Simulation summary

Q: What does GGA-PBEsol give for Na₉Ga₄ (Cmcm) ((001) plane strained biaxially by +3%) (remark: doubtful)?
A: The DOS within ~0.4 eV of EF is 0.404 states/eV per atom.